Computed values

| Crystal | Space group | Theory | Result |
|---|---|---|---|
| HfPd6In5 | Cmmm | r2SCAN | NN Hf–Pd separation 2.79 angstrom; NN Pd–In separation 2.80 angstrom |
| Rb₄YNp₃Se₈ | R-3m, No. 166 | r²SCAN+rVV10 | NN Y–Se separation 2.91 angstrom; NN Np–Se separation 2.95 angstrom; NN Rb–Se separation 3.41 angstrom |
| La₂Al₃Ge₄ | Cmce, No. 64 | r2SCAN | NN Al–Ge separation 2.52 angstrom; NN La–Ge separation 3.12 angstrom |
| CsRb₂AlBi₂ | Ibam, No. 72 | r²SCAN+rVV10 | NN Al–Bi separation 2.84 angstrom; NN Rb–Bi separation 3.62 angstrom; smallest cesium–cesium separation d_min 3.73 angstrom |
| LiTa₂Te₄ | C2/m, No. 12 | r²SCAN+rVV10 | NN Ta–Te separation 2.77 angstrom; NN Li–Te separation 2.80 angstrom |
| Ca₂IrPd₃Ga₄ | P-4m2, No. 115 | r2SCAN | NN Pd–Ga separation 2.48 angstrom; NN Ir–Ga separation 2.49 angstrom; NN Ca–Ga separation 3.23 angstrom |
| MgSe2 | R-3m | r2SCAN | smallest selenium–selenium separation d_min 2.38 angstrom; NN Mg–Se separation 2.73 angstrom |
| Ti₄BTe₂ | I4/m, No. 87 | r2SCAN | smallest boron–boron separation d_min 1.84 angstrom; NN Ti–B separation 2.32 angstrom; NN Ti–Te separation 2.83 angstrom |
| CsNaTeCl6 | P312 | r²SCAN+rVV10 | NN Te–Cl separation 2.56 angstrom; NN Na–Cl separation 2.76 angstrom; NN Cs–Cl separation 3.43 angstrom |
| RbNaLiP | R3m, No. 160 | r²SCAN+rVV10 | NN Li–P separation 2.66 angstrom; NN Na–P separation 2.82 angstrom; NN Rb–Na separation 3.32 angstrom |
| NbAt₄ | C2/m, No. 12 | r²SCAN+rVV10 | NN Nb–At separation 2.82 angstrom |
| TmSeF | Pnma, No. 62 | r2SCAN | NN Tm–F separation 2.23 angstrom; NN Tm–Se separation 2.79 angstrom |
| Co2ZnGe | P4/mmm | r2SCAN | NN Co–Ge separation 2.42 angstrom; NN Co–Zn separation 2.53 angstrom |
| Ti₂WZn | Fm-3m, No. 225 | r2SCAN | NN Ti–W separation 2.72 angstrom; NN Ti–Zn separation 2.72 angstrom |
| La(SH)₂Br | P2₁/m, No. 11 | r2SCAN | NN H–S separation 1.34 angstrom; NN La–S separation 3.02 angstrom; NN H–Br separation 3.07 angstrom |
| Ca2SeS | P4/mmm | r2SCAN | NN Ca–S separation 2.91 angstrom; NN Ca–Se separation 2.91 angstrom |
| K₂MoF₆ | P-3m1, No. 164 | r²SCAN+U | NN Mo–F separation 1.96 angstrom; NN K–F separation 2.76 angstrom |
| Y₃RhGe₃ | C2/m, No. 12 | r2SCAN | NN Rh–Ge separation 2.47 angstrom; smallest germanium–germanium separation d_min 2.70 angstrom; NN Y–Ge separation 2.90 angstrom |
| LaVSe₃ | Pnma, No. 62 | r2SCAN | NN V–Se separation 2.42 angstrom; NN La–Se separation 3.10 angstrom |
| CdScInCl₆ | P312, No. 149 | r²SCAN+rVV10 | NN Sc–Cl separation 2.50 angstrom; NN Cd–Cl separation 2.63 angstrom; NN In–Cl separation 3.12 angstrom |
| La₂CuAg₂ | Amm2, No. 38 | r2SCAN | NN Cu–Ag separation 2.64 angstrom; NN La–Cu separation 3.09 angstrom; NN La–Ag separation 3.12 angstrom |
| Ba₂MnSe₂F₂ | P-4m2, No. 115 | r2SCAN | NN Mn–Se separation 2.57 angstrom; NN Ba–F separation 2.63 angstrom |
| CsKTl₂F₄ | P2/m, No. 10 | r2SCAN | NN K–F separation 2.75 angstrom; NN Tl–F separation 2.75 angstrom; NN Cs–F separation 2.88 angstrom |
| C14 Nb₂Co₃Si | - | r2SCAN | NN Co–Si separation 2.35 angstrom; NN Nb–Co separation 2.70 angstrom |
| Np3P4 | I-43d | r2SCAN | NN Np–P separation 2.84 angstrom |
| SrCaCdBr6 | P-31c | r²SCAN+rVV10 | NN Cd–Br separation 2.78 angstrom; NN Ca–Br separation 2.87 angstrom; NN Sr–Br separation 3.05 angstrom |
| Y₃Ru₂Ge₃ | Cmcm, No. 63 | r2SCAN | NN Ru–Ge separation 2.43 angstrom; NN Y–Ge separation 2.94 angstrom |
| tungsten bronze K₂LaNb₅O₁₅ | - | r2SCAN | NN Nb–O separation 1.89 angstrom; NN La–O separation 2.64 angstrom; NN K–O separation 2.81 angstrom |
| Sc₆Sb₂P | P-62m, No. 189 | r2SCAN | NN Sc–P separation 2.68 angstrom; NN Sc–Sb separation 2.93 angstrom |
| CsNS₂O₄F₂ | P2₁/c, No. 14 | r2SCAN | NN S–O separation 1.43 angstrom; NN N–S separation 1.58 angstrom; NN S–F separation 1.59 angstrom; NN Cs–O separation 3.11 angstrom |
| CaPt₂Ga₂ | I4/mmm, No. 139 | r2SCAN | NN Pt–Ga separation 2.51 angstrom; NN Ca–Ga separation 3.18 angstrom |
| K₂GeBr₄ | Fdd2, No. 43 | r²SCAN+rVV10 | NN Ge–Br separation 2.50 angstrom; NN K–Br separation 3.21 angstrom |